Computed values

Within RPA+rSE@PBEsol//r2SCAN+rVV10, HF adsorbed on fluorinated rutile SnO2(110) with 4.7 terminal and 4.7 bridging F per nm² (adsorbed as the whole molecule, 0.78 per square nanometre) (remark: not checked against measurements; depends on the slab's thickness) is found to have an adsorption energy (negative if bound) of -0.43 eV. Interstitial P (P(i)) in sapphire (Al2O3) (charge +3, defect conc. 1E20 cm-3, w/o free-carrier scattering) was studied in PBEsol (partly with r2SCAN force constants) + T-matrix and Boltzmann transport (remark: the same calculation in r2SCAN missed its lab check on dopants that give free carriers; the defect's scattering is probably a little low), where its κL (⊥ c, 300 K) equals 25.5 W/m-K and its κL ∥ c at 300 K equals 26.0 W/m-K. Within rev-vdW-DF2, a layer of surface-bound CH2CHCH2 on (010)-oriented NiSi with nickel–silicon termination (unit cell with b < a < c) (periodic surface cell of 1.16 square nanometres) (remark: not checked against measurements) is found to have a ΔEf per adsorbate at 0.9 nm^-2 vs. CH4(g) and H2(g), mean of 1.59 eV, a ΔEf per adsorbate at 2.6 nm^-2 vs. CH4(g) and H2(g), mean of 1.68 eV, a ΔEf per adsorbate at 3.5 nm^-2 vs. CH4(g) and H2(g), mean of 1.87 eV, a ΔEf per adsorbate at 4.3 nm^-2 vs. CH4(g) and H2(g), mean of 2.04 eV, a ΔEf per adsorbate at 5.2 nm^-2 vs. CH4(g) and H2(g), mean of 2.35 eV and a ΔEf per adsorbate at 6.9 nm^-2 vs. CH4(g) and H2(g), mean of 2.92 eV. Within RPBE//rev-vdW-DF2, the reaction SiHCl3* → SiCl3* + H* on Ru/Si-terminated CsCl-type RuSi(110) (remark: the path may rise further; it probably has a faster way to split; only an estimate, as no saddle converged; the reactant is unbound in this method, so this means little; the top lies below the separated reactants or products) is found to have an activation barrier relative to the adsorbed reactant of -0.16 eV. Within RPBE ΔSCF on r2SCAN+rVV10 geometries, a C atom (bonded to 3 H and N; one of 10 alike) of gaseous pentakis(dimethylamido)niobium (Nb(NMe2)5) (isolated-molecule calculation) (remark: its lab check passed, but lacked some of these elements) is found to have a C 1s binding energy (referenced to the vacuum level, calibrated to one measured line) of 290.48 eV and a C 1s XPS peak shift in binding energy, referenced to C with 4 bonded H neighbours in CH4 vapour of -0.36 eV. the surface step RhCl(CO)2* + Zn* → Rh(CO)2* + ZnCl* on the (111) face of rhodium was studied in optB88-vdW//rev-vdW-DF2 (remark: the same calculation in rev-vdW-DF2 missed its lab check; close to its periodic image, so may depend on the cell's size; a lower path, on which other bonds change too, may exist), where its activation energy relative to the separately adsorbed reactants equals 0.41 eV. Within HSE06-D3//r2SCAN+rVV10, SiHCl3 on the bare (101) surface of anatase TiO2 (coverage 0.86 per nm², reacted: split into SiHCl2 (on O and Ti) and Cl (on Ti), 1 Si-Cl bond opened) (remark: not checked against measurements; other products may be lower) is found to have an energy of reactive adsorption from the gas phase, negative for exothermic adsorption of -1.93 eV. the gas-phase dissociative ionization e⁻ + InMe(OEt) → In(OEt)⁺ + CH3 + 2 e⁻ was studied in CCSD(T)//ωB97X-D3(BJ) (remark: not checked against measurements), where its thermochemical threshold Eth(0 K) equals 8.93 eV.